First-principles data

Task: estimate the r²SCAN+U result for Ni15Te12O34Cl10 (P-1).
Answer: magnetisation 0.022 T

Task: estimate the DFT-r2SCAN result for La9Ga4 (I4/m).
Answer: unscreened plasma energy of free electrons 1.85 eV, least unscreened plasma energy over polarisations 1.66 eV, lowest plasmon 11.51 eV, plasmonic quality −ε1/ε2 at 633 nm 0.16, sunlight absorbed by an opaque piece 38 % and daylight through a 10 nm film 19 %

Task: estimate the r²SCAN+U result for PuRbF6 (R-3).
Answer: magnetisation 0.26 T

Task: estimate the DFT-r2SCAN result for Ag5(BF4)2F4 (P-1).
Answer: electrons per atom (filled shells, Ag 4d) 9.8, band centre from the valence band top (filled shells, Ag 4d) -1.17 eV, electrons per atom (filled shells, B 2p) 0.8, band centre from the valence band top (filled shells, B 2p) -7.40 eV, electrons per atom (filled shells, F 2p) 5.6 and band centre from the valence band top (filled shells, F 2p) -4.64 eV

Task: estimate the DFT-r2SCAN result for In2Pd3As (Cmcm).
Answer: formation energy -0.49 eV per atom

Task: estimate the DFT-r2SCAN result for InAu2Er2 (P4/mbm) (remark: metallic, and in good metals electrons carry most of the heat).
Answer: bulk over shear modulus 2.47, longitudinal sound speed 3.43 km/s, transverse sound speed 1.76 km/s, mean sound speed 1.97 km/s, Debye temperature 207 K and minimum lattice thermal conductivity 0.48 W/(m K)

Q: What does DFT-r2SCAN give for Al3AuNi2Zr3 (P-62m)?
A: The mean Bader basin volume (Zr) is 14.8 Å³, the mean Bader basin volume (Ni) is 22.7 Å³, the mean Bader basin volume (Au) is 31.0 Å³ and the mean Bader basin volume (Al) is 10.2 Å³.

Task: estimate the DFT-r2SCAN result for RuCr4Mo (F-43m).
Answer: field gradient Vzz (Mo) 0.00 ×10²¹ V/m², field gradient Vzz (Cr) -1.52 ×10²¹ V/m², field gradient's asymmetry (Cr) 0.00, quadrupole coupling size (Cr) 5.52 MHz, highest NQR line (Cr) 2.76 MHz and field gradient Vzz (Ru) 0.00 ×10²¹ V/m²